Calculated properties

monoclinic HfO2 [P21/c], Ag on Hf's site, charge 0, spin 1/2, about C1 symmetry, nucleus: O with 3 Hf at 2.07 to 2.15 Å, 2.68 Å from the atom with the most spin by hybrid DFT (HSE06) -> smallest-magnitude principal value of the ¹⁷O hyperfine tensor 0.01 MHz, ¹⁷O principal hyperfine coupling constant (middle by magnitude) 0.30 MHz, oxygen-17 hyperfine interaction tensor eigenvalue farthest from zero -12.8 MHz, core-polarisation term of the isotropic ¹⁷O HFCC 3.43 MHz
MgO, Li–Ti complex (LiMg–TiMg), charge 0, spin 1/2, about Cs symmetry, nucleus: O with 1 Ti at 2.07 Å and 5 Mg at 2.12 to 2.20 Å, 2.07 Å from the atom with the most spin by hybrid DFT (HSE06) -> smallest-magnitude principal value of the ¹⁷O hyperfine tensor 1.13 MHz, ¹⁷O principal hyperfine coupling constant (middle by magnitude) 1.86 MHz, oxygen-17 hyperfine interaction tensor eigenvalue farthest from zero 2.00 MHz, core-polarisation term of the isotropic ¹⁷O HFCC -1.22 MHz
α-Al2O3, Mg–N complex (MgAl–NO), charge 0, spin 1, about C1 symmetry, nucleus: O with 4 Al at 1.85 to 2.01 Å, 2.63 Å from the atom with the most spin by hybrid DFT (HSE06) -> smallest-magnitude principal value of the ¹⁷O hyperfine tensor -0.44 MHz, ¹⁷O principal hyperfine coupling constant (middle by magnitude) -0.52 MHz, oxygen-17 hyperfine interaction tensor eigenvalue farthest from zero -13.5 MHz, core-polarisation term of the isotropic ¹⁷O HFCC 3.30 MHz
monoclinic Ga2O3, Mo-on-Ga substitution (MoGa), charge +1, spin 1, on the Ga site with 6 O at a mean 2.00 Å, about C1 symmetry, nucleus: O with 2 Ga at 1.84 to 1.96 Å and 1 Mo at 2.03 Å, 2.03 Å from the atom with the most spin by hybrid DFT (HSE06) -> smallest-magnitude principal value of the ¹⁷O hyperfine tensor -1.28 MHz, ¹⁷O principal hyperfine coupling constant (middle by magnitude) 4.96 MHz, oxygen-17 hyperfine interaction tensor eigenvalue farthest from zero -9.50 MHz, core-polarisation term of the isotropic ¹⁷O HFCC 3.80 MHz
baddeleyite (ZrO2), C–Sr complex (CO–SrZr), charge -1, spin 1/2, on the O site with 3 Zr at a mean 2.09 Å, about C1 symmetry, nucleus: O with 1 C at 1.44 Å and 3 Zr at 2.22 to 2.25 Å, 1.44 Å from the atom with the most spin by hybrid DFT (HSE06) -> smallest-magnitude principal value of the ¹⁷O hyperfine tensor 1.51 MHz, ¹⁷O principal hyperfine coupling constant (middle by magnitude) 3.39 MHz, oxygen-17 hyperfine interaction tensor eigenvalue farthest from zero -33.8 MHz, core-polarisation term of the isotropic ¹⁷O HFCC 8.74 MHz